Simulation summary

1. amorphous gallium-zinc oxide (5:1 Ga:Zn), O atom (bonded to 2 Ga and 1 Zn at 1.82 to 2.03 Å), defect-free quenched configuration #4: r²SCAN (remark: such values missed their lab check; a learned potential made the glass) ¹⁷O quadrupolar coupling constant C_Q 4.17 MHz, asymmetry ηQ of the quadrupole coupling tensor 0.76
2. Zr adatom on free-standing O-doped 1H-WS2 monolayer (one upper-face S replaced by O): rev-vdW-DF2 on r²SCAN+rVV10 geometries (remark: not checked against measurements; assumes that the spin changes freely) through-sheet diffusion barrier from above, starting at the landing site 3.82 eV, ΔE‡ for upward passage through the sheet, relative to the landing site on the lower face 2.59 eV
3. bilayer of GaSe-type GaInS2 (S-Ga-In-S from the bottom) on GaSe sliding from AbbA BaaB to AbbA CbbC stacking, stacking order: bottom → top, anions: uppercase, in-plane lattices: strained to match: HSE06-D3(BJ) on r²SCAN+rVV10 geometries (remark: not checked against measurements) Δ(V_vac,top − V_vac,bottom) 14.4 mV, switchable P_2D (half the absolute change in vertical dipole per area) 0.064 pC/m
4. gaseous Co(CO)(thf), name: carbonyl(tetrahydrofuran)cobalt: ωB97M-V//ωB97X-D3(BJ) (remark: not checked against measurements) AIE 5.49 eV
5. loss of one H atom from adsorbed Rh(CH2CHCH2)(CO)2 to the Rh(211) surface, leaving Rh(CH2CHCH)(CO)2* and H*, at a CH2CHCH2 precoverage of 1.9 per nm², slab area 1.07 × 10⁻¹⁴ cm² per cell: harmonic transition-state theory on optB88-vdW//rev-vdW-DF2 (remark: the same calculation in rev-vdW-DF2 missed its lab check on clean surfaces' barriers; may be too fast, as any rise to the separated fragments isn't counted) decadic logarithm of the reactive sticking coefficient at 300 °C in the absence of blocking by the layer 0.0
6. gaseous TiCpBr2, name: dibromo(cyclopentadienyl)titanium: G0W0@ωB97X-D3(BJ)//ωB97X-D3(BJ) (remark: not checked against measurements) binding energy of the occupied level numbered 7 from the HOMO, degenerate sets counted once 11.2 eV, binding energy of the occupied level numbered 8 from the HOMO, degenerate sets counted once 11.5 eV, binding energy of the occupied level numbered 9 from the HOMO, degenerate sets counted once 11.6 eV, binding energy of the occupied level numbered 10 from the HOMO, degenerate sets counted once 14.0 eV, binding energy of the occupied level numbered 11 from the HOMO, degenerate sets counted once 14.3 eV, binding energy of the occupied level numbered 12 from the HOMO, degenerate sets counted once 14.6 eV
7. hafnium-doped cubic SrTiO3 (space group Pm-3m), 12.5% Ti-site substitution, 2.1×10²¹ cm⁻³, periodic dopants in the neutral charge state, lattice vectors of the r2SCAN-relaxed undoped host, spin-orbit effects omitted: r²SCAN (remark: not checked against measurements; forms that distort the whole host were lower) Ω_cell × rms electron–dopant matrix element Mkk′ for k and k′ 0.80 Å⁻¹ apart at 0.09 eV from the band edge 82 eV Å³
8. reaction NH3* + I* → NH2* + HI* on Al-terminated D023-ZrAl3(110): r²SCAN+rVV10//rev-vdW-DF2 (remark: not checked against measurements) reaction energy E_rxn, non-interacting separate adsorbates 1.11 eV
9. bare rutile TiO2(110), ordered monolayer of the thiol C11H22S (R-SH → RS* + H*, R = undec-10-enyl, H* on a surface anion), 3.49 molecules per nm², 2 per cell: optB88-vdW on rev-vdW-DF2 geometries (remark: this kind of calculation missed its lab check; sensitive to the slab's thickness; such changes were mostly too negative; protons moved, so the layer isn't quite the equation's product) Φ_coated − Φ_uncoated (step in E_vac at zero band bending) -1.02 eV
10. hafnium disilicide in Cmcm, unsupported (001) film with a thickness of 0.73 nm, made, 4-layer slab at 300 K, current in the [1-10] direction: PBEsol on rescaled r²SCAN geometries (remark: not checked against measurements) Sharvin conductance per unit width 4.81 G₀/nm, area-normalized ballistic conductance 0.515 ×10¹⁵ S/m², ballistic conductance per unit area normalised by its bulk value 1.99, (σ/τ)/(σ/τ)_bulk at equal constant τ 2.46
11. RuCl2(CO)3* → RuCl(CO)3* + Cl* on Al-terminated RuAl(100) with 3.7 Cl nm⁻² preadsorbed, slab area 1.07 × 10⁻¹⁴ cm² per cell: r²SCAN+rVV10//rev-vdW-DF2 (remark: the same calculation in rev-vdW-DF2 missed its lab check on clean surfaces' barriers; the barrier may be too high, as the path starts above the reactants' lowest state; the search may have missed a lower arrangement of the layer) intrinsic activation energy of the surface step, from the adsorbed reactant 0.99 eV, transition-state energy relative to the gas-phase reactant -3.34 eV
12. zinc-blende gallium(III) arsenide, Zn_{i}, charge state +1, 1 unpaired electron, free-carrier scattering neglected, defect concentration 1 × 10²⁰ cm⁻³: r²SCAN + T-matrix and Boltzmann transport (remark: this method missed its lab check on dopants that give free carriers; the defect's scattering is probably a little low; leaves out scattering by the defect's spin or reorientation) lattice contribution to thermal conductivity at 300 K including boundary scattering with Lb = 20 nm 5.54 W/mK, lattice contribution to thermal conductivity at 300 K including boundary scattering with Lb = 100 nm 10.5 W/mK, lattice contribution to thermal conductivity at 300 K including boundary scattering with Lb = 1000 nm 17.6 W/mK
13. sapphire (aluminum oxide), C_{O}-Ga_{Al} associate, charge 0, spin 1, about C1 symmetry, nucleus: Ga with 1 C at 1.90 Å and 5 O at 1.90 to 2.11 Å, part of the defect, 1.9 Å from the atom with the most spin: DD-PBE0 on HSE06 geometries ⁶⁹Ga quadrupole coupling constant -46.2 MHz, integrated spin magnetization in the atom's Voronoi volume 0.025 electrons
14. 4H-SiC in P63mc, As on C's site, 4H polytype, hexagonal (h) C site, charge +1: PBEsol (partly with r²SCAN force constants) + T-matrix (remark: not checked against measurements; the defect's scattering is probably a little low; a charged defect's resonance can depend on the cell's size) ν_res, lowest resonant scattering frequency of phonons, sharp or broad, from phase shifts 5.1 THz
15. gas-phase ligand exchange Rh(C2H4)2(acac) + Si2H6 → RhH(C2H4)2 + CH3C(O)CHC(CH3)OSiH2SiH3, acac: acetylacetonate: transition-state theory with Eckart tunneling on PBE0-D3(BJ)//ωB97X-D3(BJ) (remark: not checked against measurements) log10 of the high-pressure-limit rate constant (cm³ molecule⁻¹ s⁻¹) at 100 °C -26.0, log10 of the high-pressure-limit rate constant (cm³ molecule⁻¹ s⁻¹) at 200 °C -23.6, log10 of the high-pressure-limit rate constant (cm³ molecule⁻¹ s⁻¹) at 300 °C -22.1, log10 of the high-pressure-limit rate constant (cm³ molecule⁻¹ s⁻¹) at 400 °C -20.9
16. Si on Hf's site near the interface of HfO2/SiO2 on Si(001), interface 3, second contact of SiO2 with HfO2, 0.2 Å into a-SiO2, site coordinated by 6 O: HSE (remark: one site in one model; shallow levels aren't counted) Fermi-level-independent charge state within the band gap of Si 0.00 e
17. a-In–Ga–Zn–O with cation ratio In:Ga:Zn = 1:3:6, O atom (of a hydroxyl; neighbours Ga at 1.96 Å (which has 5 O), Zn at 2.00 Å (4 O); H at 0.976 Å; 0.98 Å from the defect) at interstitial H (charge +1; as a hydroxyl; nearest metals Ga at 2.4 Å, Zn at 2.6 Å, Zn at 2.6 Å, Ga at 2.8 Å and Zn at 3.1 Å), broadening of 1 eV, energy axis shifted so the ZnO peak matches experiment: r²SCAN with half a core hole (remark: not checked against measurements; a learned potential made the glass) X-ray absorption cross-section σ at O K-edge peak 1 of 3 0.95 Mb, O K-edge XAS peak cross-section (peak 2 of 3) 1.38 Mb, peak absorption cross section σ_peak at the oxygen K edge (3rd peak out of 3) 0.75 Mb
18. β-phase Si3N4 (0001) surface functionalized with NH2 at 6.0 groups/nm² and NH at 6.0 groups/nm², etch step (*N)2(*NH)SiCl + Cl2(g) → (*N)(*NH)SiCl2 + *NCl (Cl2 breaking the Si-N back bond (to *N)), simulation box with 1.50 nm² in-plane area: transition-state theory on r²SCAN+rVV10 (remark: this method missed its lab check on barriers; a lower path may exist) base-10 logarithm of the reaction rate in s⁻¹ per unoccupied site, starting from the gaseous reactant at 1 Torr and 250 °C -27.7, base-10 logarithm of the reaction rate in s⁻¹ per unoccupied site, starting from the gaseous reactant at 1 Torr and 600 °C -15.9, log10(k/s⁻¹) for barrier crossing from the adsorbed state at 25 °C -51.1, log10(k/s⁻¹) for barrier crossing from the adsorbed state at 250 °C -24.0, log10(k/s⁻¹) for barrier crossing from the adsorbed state at 600 °C -9.6
19. amorphous indium-zinc oxide (1:2 In:Zn), Zn atom (bonded to 4 O; 2.92 Å from the defect) at an O vacancy holding one H (charge -1; as H on metal; the missing O was bonded to 4 Zn; nearest metals Zn at 1.7 Å, Zn at 1.7 Å, Zn at 1.9 Å, Zn at 2.3 Å and Zn at 3.2 Å): LAK on r²SCAN geometries (remark: such values missed their lab check; a learned potential made the glass; it may ionize in a larger cell; metals trap two of the electrons, and in HSE06 such forms are almost never as stable as charge +1) C_Q (e²qQ/h) of ⁶⁷Zn 30.4 MHz
20. the reaction HI* → H* + I* on Si-terminated TaSi2(10-12) precovered with 7.9 Si per nm², 1.53 nm² cell: optB88-vdW//rev-vdW-DF2 (remark: not checked against measurements; the surface itself rearranges) reaction energy E_rxn, non-interacting separate adsorbates -1.09 eV
21. reaction Hf(N(CH3)2)3(Cp)* → Hf(CH3NCH2)(N(CH3)2)2(Cp)* + H* on Hf/N-terminated HfN(100): rev-vdW-DF2 length of the breaking C-H bond in the transition state 1.75 Å, ν_imag of the transition state (magnitude, slab frozen) 987 1/cm, net Bader charge of the adsorbate at the transition state -1.15 e, E_ZPE(TS) − E_ZPE(IS) -0.20 eV
22. copper in Fm-3m, interstitial O paired with Ge substituting for Cu, 108-site cell, d_pair = 3.23 Å, 3 host neighbors in common, CN(O–Cu) = 6: r²SCAN nearest O–Cu separation 1.96 Å
23. CH2C(O)CHCC* → CH2CCHCC* + O* on the Al-terminated NiAl(100) surface: optB88-vdW//rev-vdW-DF2 (remark: the same calculation in rev-vdW-DF2 missed its lab check; no saddle was found on the path) proposed-path barrier height above the adsorbed initial state 0.70 eV
24. subsurface interstitial P under the Ir(100) surface, 1.7 P atoms/nm², most stable site up to 2.15 Å deep: rev-vdW-DF2 (remark: this method missed its lab check on pure metals; the real surface reconstructs, unlike this one; a host atom moved far off its site; reference state: not fully relaxed) energy relative to the P adatom 3.15 eV